At the DFT-r2SCAN level, boron monophosphide in F$\bar{4}$3m (sheared along [11$\bar{2}$] on (111), cell otherwise free to relax) shows a shear-induced dilatation at 42% shear strain of -2.2 %, a shear-induced dilatation at 45.5% shear strain of -2.2 %, a shear-induced dilatation at 46.4% shear strain of -1.8 % and a shear-induced dilatation at 47.2% shear strain of -0.5 %. According to RPBE//r2SCAN+rVV10, the reaction O(g) → O(surface) on initially bare Ag(111), after adsorbing 10.4 O per nm² (0.86 nm² cell) (remark: r2SCAN+rVV10 missed its lab check; a rebuilt layer, which a real surface needn't reach) has a ΔE$_r$ averaged over coverage from 0 to this value of -2.94 eV. At the ωB97M-V/SMD//B3LYP-D4 level, the second intermediate in the aqueous cleavage of the Si-O bond of SiF3-OTi(OH)3 (a cluster model of a silicate of Ti) by HF (3 further explicit waters, etchant at 1 mol/L, associative path; at this point: adduct) shows a Si–O(leaving group) Wiberg bond index of 0.70, an IAO atomic charge at the Si centre of 2.05 e and a q$_{IAO}$(leaving O) of -0.90 e. According to DD-PBE0 on HSE06 geometries, the calcium-manganese pair (CaGa–MnGa) in gallium(III) nitride (charge -1, spin 2, about Cs symmetry, nucleus: Ga with 4 N at 1.94 to 1.95 Å, 3.12 Å from the atom with the most spin, mean of 2 alike) (remark: the isotropic part lacks core polarization) has a Fermi contact term for ⁶⁹Ga of 9.62 MHz and a b(⁶⁹Ga) (axial hf term, A∥ = a + 2b) of 0.70 MHz. According to ωB97X-D3(BJ), the product complex for the gas-phase silylation reaction ZrF$_4$ + SiHCl$_3$ → Zr(SiCl$_3$)F$_3$ + HF (spin singlet) has a r_Zr–F (bond cleaved in the reaction) of 2.33 Å, a Mayer bond order (MBO) of the Zr–F bond cleaved during the reaction of 0.25, a r_H–Si (bond cleaved in the reaction) of 2.70 Å, a Mayer bond order (MBO) of the H–Si bond cleaved during the reaction of 0.00, a r_Zr–Si (bond formed during the reaction) of 2.76 Å and a Mayer bond order of the Zr–Si bond formed in the reaction of 0.78. At the DFT-PBEsol level, Ga-Gd codoped zincblende AlN with 8.33% and 8.33% of the cations replaced, respectively (no applied stress, one SQS realization with cell contents Al$_{40}$Ga$_4$Gd$_4$N$_{48}$) (remark: not checked against measurements) shows an energy above the wurtzite phase of 45.9 meV per formula unit. At the r2SCAN on HSE06 geometries level, Tc on Zr's site in monoclinic ZrO2 in P21/c (charge -1, spin 1, about C1 symmetry, nucleus: O with 3 Zr at 2.09 to 2.16 Å, 2.71 Å from the atom with the most spin) shows a quadrupolar coupling constant χ of oxygen-17 of 1.39 MHz and a N↑ − N↓ in the atom's Voronoi cell of 0.042 electrons. At the DFT-HSE06 level, a palladium dopant on a hafnium site (PdHf) in monoclinic hafnium dioxide (charge +2, spin 1, about C1 symmetry, nucleus: Pd with 6 O at 1.94 to 2.10 Å, part of the defect, 2.0 Å from the atom with the most spin) shows a N↑ − N↓ in the atom's Voronoi cell of 0.060 electrons, a s-orbital spin population in the atom's PAW sphere of -0.001 electrons, a net p-electron spin within the atom's projector augmented-wave sphere of -0.004 electrons and a N$_d$↑ − N$_d$↓ in the atom's PAW sphere of 0.067 electrons. According to LAK on r2SCAN geometries, an O atom (bonded to 2 In, 1 Ga and 1 Zn; to 1 In, 1 Ga and 1 Zn without the defect; 3.60 Å from the defect) at an O vacancy holding one H (charge -1; as H on metal; the missing O was bonded to 2 In and 2 Zn; nearest metals Zn at 1.7 Å, Zn at 2.0 Å, In at 2.3 Å, In at 2.4 Å and Ga at 3.5 Å) in amorphous In-Ga-Zn-O (In:Ga:Zn = 5:1:3) (remark: such values missed their lab check; a learned potential made the glass; it may ionize in a larger cell; metals trap two of the electrons, and in HSE06 such forms are almost never as stable as charge +1; the sign means little, as η is near 1) has a ¹⁷O C_Q of 3.03 MHz. At the binary-encounter-Bethe (BEB) theory on G0W0 levels//ωB97X-D3(BJ) level, gaseous PFCl2 (name: dichlorofluorophosphine) (remark: not checked against measurements) shows an electron ionization (EI) cross-section peak energy of 76 eV. According to r2SCAN+rVV10, the band of the bend of CH bonded to two C and Hf (mixed with the C-C stretch of CH bonded to two C and Hf; the 2nd highest in wavenumber of 6 such; 3 modes per cell) at the reacting site after the step Si-H* + Hf(MeCp)2Me(OMe) → Si-Hf(MeCp)2(OMe)* + CH4 on Si(100)-(2×1):H with one H bonded to each Si of every dimer (in-plane cell area of 1.2 nm²) (remark: the product may have lower forms) has a harmonic vibrational frequency of the band's lowest mode of 1246 cm^-1 and a highest harmonic frequency in the band of 1251 cm^-1. At the rev-vdW-DF2 level, C$_2$H$_5$(ads) on Ir(111) precovered with cyclopentadienyl (Cp) groups at 1.9 per nm² (in-plane cell area 1.61 nm²) (remark: this method missed its lab check on clean surfaces; the layer has a lower arrangement that the search missed) shows a ΔE$_f$ [CH$_4$(g)/H$_2$(g) reference] of 0.77 eV. According to harmonic transition-state theory on r2SCAN+rVV10//rev-vdW-DF2, the reaction Rh(CH2CHCH2)3* + H* → Rh(CH2CHCH2)2* + CH3CHCH2* on Rh(111) precovered with 5.1 H per nm² (1.57 nm² cell) (remark: the same calculation in rev-vdW-DF2 missed its lab check on clean surfaces' barriers; a lower path, on which other bonds change too, may exist; the path may rise further; only an estimate, as no saddle converged; the slab's lower magnetic state isn't used; may be too fast, as any rise to the separated fragments isn't counted) has a log10 k$_{fwd}$ (s⁻¹ per site, unit coverages) at 200 °C of 5.5, a log10 k$_{fwd}$ (s⁻¹ per site, unit coverages) at 300 °C of 6.6 and a log10 k$_{fwd}$ (s⁻¹ per site, unit coverages) at 400 °C of 7.4. According to r2SCAN+rVV10//rev-vdW-DF2, CH$_3$NC(ads) → CH$_2$NC(ads) + H(ads) on Ni-terminated δ-Ni$_2$Si(100) (axes b < a < c), Si-precovered at 15.3 nm⁻² (in-plane cell area 1.05 nm²) (remark: the same calculation in rev-vdW-DF2 missed its lab check on clean surfaces' barriers; the barrier may be too high, as the path starts above the reactants' lowest state; the surface itself rearranges) has an activation energy from the adsorbed reactant of 1.37 eV, a reverse barrier referenced to the products adsorbed separately of 1.27 eV and a change in transition-state energy from the clean surface, with both energies relative to the gas of 0.76 eV. According to RPBE//rev-vdW-DF2, AlH3(N(CH3)3) adsorbed on Al/Ir-terminated IrAl(110) precovered with 15.6 Ir per nm² (in-plane cell area 1.02 nm²) (remark: the same calculation in rev-vdW-DF2 missed its lab check on clean surfaces; a bond is so stretched that an adsorbate may be little more than its pieces; an adsorbed state may be short-lived; it may split as it lands) has an E$_{ad}$ (negative = bound) of -2.92 eV. According to LAK with a full core hole on r2SCAN geometries, an O atom (of a hydroxyl; neighbours Zn at 1.94 Å (which has 4 O), Zn at 2.05 Å (4 O), Zn at 2.07 Å (4 O); H at 1.003 Å; 1.0 Å from the defect) at interstitial H (charge +1; as a hydroxyl; nearest metals Zn at 2.4 Å, Zn at 2.4 Å, Zn at 2.6 Å, Zn at 2.8 Å and Zn at 2.8 Å) in non-crystalline Ga-Zn oxide of metal composition Ga:Zn = 1:5 (spectrum broadened by 1 eV, photon energies calibrated using the experimental ZnO peak) (remark: not checked against measurements; a learned potential made the glass; includes a lasting rearrangement of the glass) has a height of the only peak in the O K-edge absorption cross-section of 1.64 Mb. According to DFT-r2SCAN, a Ga atom (bonded to 4 O; 3.54 Å from the defect) at an O vacancy with one H 2.1 Å away (charge -1; as H on metal; the missing O was bonded to 1 Ga and 2 Zn; the metals nearest to the vacant site are Zn at 1.4 Å, Ga at 1.6 Å, Zn at 2.8 Å, Zn at 3.4 Å and Zn at 3.6 Å) in amorphous form of InGaZnO$_4$ (remark: not checked against measurements; a learned potential made the glass; metals trap two of the electrons, and in HSE06 such forms are almost never as stable as charge +1; without the cell's charged background, about 0.2 eV higher per unit of positive charge; with the core hole its sign may differ) has an initial-state gallium 1s core-electron binding energy minus its mean value in the film without defects of -0.32 eV and an initial-state Ga 1s core-level binding energy shift relative to the same atom in the defect-free structure of -0.01 eV. At the r2SCAN+rVV10 level, a bilayer of ZrSSe (Se-Zr-S from the bottom) on ZrSSe (S-Zr-Se from the bottom) in AbC AcB stacking (stacking sequence read from the bottom up, capital letters denote anions) (remark: not checked against measurements) shows a VB edge position at Γ relative to E$_{vac}$ on the upper side of -6.129 eV, a layer-projected weight of the valence band maximum (VBM) on layer 1 from the bottom of 76 %, a layer-projected weight of the valence band maximum (VBM) on layer 2 from the bottom of 24 %, a CBM at M vs. vacuum (top surface) of -5.136 eV, a layer 1 character of the conduction-band minimum (bottom layer = 1) of 1 % and a layer 2 character of the conduction-band minimum (bottom layer = 1) of 99 %. According to LAK on r2SCAN geometries, an O atom (of a hydroxyl; neighbours In at 2.29 Å (which has 6 O), In at 2.40 Å (6 O), In at 2.44 Å (6 O); H at 0.981 Å; 0.98 Å from the defect) at interstitial H (charge +1; as a hydroxyl; nearest metals In at 2.5 Å, In at 2.7 Å, In at 2.9 Å, In at 3.2 Å and In at 3.3 Å) in amorphous In-Ga oxide (In:Ga = 3:1) (remark: such values missed their lab check; a learned potential made the glass) has a ¹⁷O C_Q of -5.81 MHz and a quadrupolar asymmetry parameter η$_Q$ of 0.47. According to RPBE//rev-vdW-DF2, the reaction Co(CO)* → Co* + CO* on Si-terminated CoSi2(111) precovered with 2.7 Co per nm² (in-plane cell area 1.12 nm²) (remark: only an estimate, as no saddle converged) has a change in transition-state energy from the clean surface, with both energies relative to the gas of 0.03 eV. According to PBE0-D3(BJ)/SMD//B3LYP-D4, Si–N bond cleavage in the silicon nitride cluster model Si(NHSiH$_3$)F$_2$-NHSiH$_3$ by F⁻ with NH$_4$⁺ in aqueous solution (3 more waters included explicitly, 1 mol dm⁻³ etchant with its components already associated, proceeds associatively) (remark: this method missed its lab check; a lower path may exist; ωB97M-V's Si-N barriers are far below those from measured etch rates) has a maximum Gibbs energy rise from the reactants or any minimum to a later transition state at 25 °C of 55.9 kJ/mol and a log10 of the per-bond transition state theory rate in s⁻¹ at 25 °C with 1 M preformed etchant complex of 3.0. At the ωB97M-V/C-PCM//B3LYP-D4 level, the reaction of AlF$_2$(H$_2$O)–NHAl(OH)$_2$(H$_2$O) (model compound for AlN) with HF and the H$_3$O⁺ ion that cleaves the Al–N linkage in water (1 M pre-complexed etchant, +3 explicit H2O, new metal-ligand bond forms first) (remark: this method missed its lab check; the change with temperature is unreliable; the metal has fewer neighbors than in many solids, so may react far more easily than its film; the metal may hold too few waters; ωB97M-V's barriers on metals are below measured ones; forms with a further bridge, which can be much lower, were left out) shows a log10 of the per-bond transition state theory rate in s⁻¹ at 80 °C with 1 M preformed etchant complex of 7.3. At the r2SCAN ΔSCF on r2SCAN+rVV10 geometries level, an I atom (bonded to Ga of the surface) of reacted SiH2I2 (split into SiH2 (on O) and 2 × I (on Ga)) on clean (010) surface of β-Ga$_2$O$_3$ (adsorbed at a surface density of 0.73 × 10¹⁴ per cm²) (remark: its lab check passed, but had no case like this; the surface is metastable, as it has a lower form; other products may be lower) shows an I 3d5/2 binding energy (referenced to the vacuum level of the adsorbate-free surface, calibrated to one measured line) of 625.07 eV. According to transition-state theory with Eckart tunneling on ωB97M-V//ωB97X-D3(BJ), the gas-phase protolysis NiCp2 + CH3SH → Ni(CH3S)Cp + CpH (remark: this method missed its lab check on rates) has a decadic logarithm of the fraction of reactive collisions in the infinite-pressure limit at 100 °C of -15.0, a decadic logarithm of the fraction of reactive collisions in the infinite-pressure limit at 200 °C of -12.8, a decadic logarithm of the fraction of reactive collisions in the infinite-pressure limit at 300 °C of -11.3 and a decadic logarithm of the fraction of reactive collisions in the infinite-pressure limit at 400 °C of -10.2. At the HSE06-D3(BJ) on r2SCAN+rVV10 geometries level, a bilayer of α-In2Se3-type Al2Se3 (fourfold side down) on α-In2Se3-type Al2Se3 (fourfold side up) in AcBbA CbBaC stacking (stacking sequence read from the bottom up, capital letters denote anions) (remark: not checked against measurements; sensitive to the layer spacing, which this method didn't relax) shows an energy relative to AcBbA BaAcB stacking of -2.94 meV per unit cell. According to PBEsol ΔSCF on r2SCAN+rVV10 geometries, a C atom (in C2H5Cl3W; bonded to 2 H, C and W) of the adsorbed product of the step O-WCl4* + BEt3 → O-WEtCl3* + BEt2Cl (earlier: WCl5 binds at O-H and loses Cl as HCl) on α-cristobalite SiO$_2$ (101) with silanol number α$_{OH}$ = 4.9 nm⁻² (single silanols) (adsorbed at a surface density of 0.61 × 10¹⁴ per cm²) (remark: its lab check passed, but had no case like this; the product may have lower forms) has a C 1s binding energy (referenced to the vacuum level of the adsorbate-free surface, calibrated to one measured line) of 289.81 eV. At the r2SCAN on r2SCAN+rVV10 geometries level, one H2O molecule in amorphous GeO$_2$ network (lowest-energy site in one cell, centered 2.35 Å from the nearest atom of the pristine glass, shortest contact H–O 1.74 Å) (remark: not checked against measurements; a learned potential made the glass) shows an E(host + dissolved gas) − E(host) − E(free gas) of -0.74 eV. According to r2SCAN molecular dynamics, the recoil ejection of RuO from the surface of initially bare Ru(0001), then modified (added O: 1.3 per nm²) (kick along the outward normal to the group RuO as a whole with ligands that it shared with its neighbours, which has 9 Ru-Ru and 2 O-Ru bonds to the surface and whose Ru lies 1.09 Å below the highest atom, 0.76 nm² cell at 0 K, one trajectory after a recoil of 10.3 eV, the departing fragment being the kicked atoms with any ligands that hung on them, less any that have broken away) has a surface-normal kinetic energy of the escaping fragment at 167.72 fs of 0.70 eV. At the PBE0-D3(BJ)/SMD//B3LYP-D4 level, HF-mediated Ge–Si bond scission in the SiGe model cluster GeH$_2$(SiH$_3$)-SiH$_3$ in water (1 further explicit water, etchant at 1 mol/L, direct path with no adduct) (remark: this method missed its lab check) shows a free energy of the pre-reaction complex with respect to the isolated reactants at 25 °C of 27.3 kJ/mol, a free energy at 25 °C of the bond-cleaved intermediate with a new group on the centre, relative to the isolated reactants of 231.9 kJ/mol, a G(TS2) − G(separated reactants) for H transfer at 25 °C of 241.0 kJ/mol and a free energy of the product complex with respect to the isolated reactants at 25 °C of 36.0 kJ/mol. According to binary-encounter-Bethe (BEB) theory on G0W0 levels//ωB97X-D3(BJ), gaseous AlMe2(SH) (name: dimethyl(sulfanyl)aluminium) (remark: not checked against measurements) has a σ$_{ion}$ (total, electron impact, 10 eV) of 0.0124 Å², a σ$_{ion}$ (total, electron impact, 12 eV) of 0.781 Å², a σ$_{ion}$ (total, electron impact, 15 eV) of 2.53 Å², a σ$_{ion}$ (total, electron impact, 20 eV) of 6.11 Å², a σ$_{ion}$ (total, electron impact, 30 eV) of 10.7 Å² and a σ$_{ion}$ (total, electron impact, 50 eV) of 13.7 Å². According to r2SCAN+rVV10, the reaction Si-O + HCl → Si-Cl + H-O of one molecule with one Si-O bond in amorphous HfSiO4 (at one 1.65 Å bond picked as typical, with the attacked Si bonded to 4 O, and the leaving O to 1 Si and 2 Hf at angles of 125° and 137° to the bond) (remark: a learned potential made the glass; other bonds change too) has a zero-point energy correction to the reaction energy (relative to the free gas and the empty glass) of 0.14 eV. At the DFT-HSE06 level, the fluorine-nitrogen pair (FO–NO) in corundum (aluminium oxide) (charge +1, spin 1/2, about C1 symmetry, nucleus: Al with 5 O at 1.82 to 2.03 Å and 1 N at 2.10 Å, 2.1 Å from the atom with the most spin) (remark: the isotropic part lacks core polarization) shows a principal ²⁷Al hyperfine coupling of smallest magnitude of 3.19 MHz, a principal ²⁷Al hyperfine coupling of second-largest magnitude of 3.32 MHz and a ²⁷Al principal hyperfine constant A$_{ii}$ (largest in magnitude) of 16.6 MHz.